{"formula": "Li₄PuO₅", "sg": "I4/m, #87", "xc": "r²SCAN", "electron mass (in the ab plane) [m_e]": 14, "electron mass (along c) [m_e]": 4.0}
{"formula": "Na₃CoF₇", "sg": "Cm, #8", "xc": "r2SCAN+U", "electron mass (at 18° from the normal to the bc plane) [m_e]": 8.3, "electron mass (along b) [m_e]": 40}
{"formula": "YTaO4", "sg": "P21/c", "xc": "r²SCAN", "electron mass (normal to the ab plane) [m_e]": 0.80, "electron mass (along b) [m_e]": 2.8, "electron mass (along a) [m_e]": 5.2}
{"formula": "BaSr₂MnBr₈", "sg": "P2/m, #10", "xc": "r2SCAN+U+rVV10", "electron mass (along b) [m_e]": 0.40, "electron mass (at 12° from a) [m_e]": 0.46, "electron mass (at 12° from the normal to the ab plane) [m_e]": 0.51}
{"formula": "SrSiN₂", "sg": "Pna2₁, #33", "xc": "r²SCAN", "electron mass (along b) [m_e]": 1.9, "electron mass (along c) [m_e]": 3.7, "electron mass (along a) [m_e]": 4.7}
{"formula": "KMoCl5", "sg": "C2/c", "xc": "r2SCAN+U+rVV10", "electron mass (along b) [m_e]": 1.3}
{"formula": "CrSnSbO₆", "sg": "P4₂nm, #102", "xc": "r2SCAN+U", "electron mass (in the ab plane) [m_e]": 0.36, "electron mass (along c) [m_e]": 0.34}
{"formula": "MgRuTeO6", "sg": "P42nm", "xc": "r²SCAN", "electron mass (in the ab plane) [m_e]": 4.7}
{"formula": "Zn₂P₂Se₆", "sg": "R-3, #148", "xc": "r2SCAN+rVV10", "electron mass (in the ab plane) [m_e]": 0.15, "electron mass (along c) [m_e]": 0.73}
{"formula": "BaSrTcO₄", "sg": "I4mm, #107", "xc": "r²SCAN", "electron mass (in the ab plane) [m_e]": 1.4, "electron mass (along c) [m_e]": 1.3}
{"formula": "ordered Hf₀.₇₅Ti₀.₂₅O₂", "sg": "P-1, #2", "xc": "r²SCAN", "electron mass (at 30° from the normal to the ab plane) [m_e]": 7.0, "electron mass (at 37° from the normal to the bc plane) [m_e]": 30, "electron mass (at 44° from b) [m_e]": 36}
{"formula": "BaBiRuO₆", "sg": "P312, #149", "xc": "r²SCAN", "electron mass (in the ab plane) [m_e]": 3.0, "electron mass (along c) [m_e]": 11}
{"formula": "LiInCl₂", "sg": "Ima2, #46", "xc": "r2SCAN+rVV10", "electron mass (along c) [m_e]": 0.84, "electron mass (along a) [m_e]": 1.1, "electron mass (along b) [m_e]": 1.4}
{"formula": "Tl₄PuSe₄", "sg": "C2/m, #12", "xc": "r2SCAN+rVV10", "electron mass (along b) [m_e]": 4.2, "electron mass (at 19° from the normal to the bc plane) [m_e]": 6.2, "electron mass (at 19° from c) [m_e]": 21}
{"formula": "Tl₃Mn₂PaSe₆", "sg": "C2/m, #12", "xc": "r2SCAN+rVV10", "electron mass (at 7° from the normal to the ab plane) [m_e]": 4.7, "electron mass (along b) [m_e]": 13, "electron mass (at 7° from a) [m_e]": 15}
{"formula": "K₂HoYSe₄", "sg": "P2/m, #10", "xc": "r2SCAN+rVV10", "electron mass (along b) [m_e]": 0.48, "electron mass (at 4° from a) [m_e]": 0.49, "electron mass (at 4° from the normal to the ab plane) [m_e]": 0.74}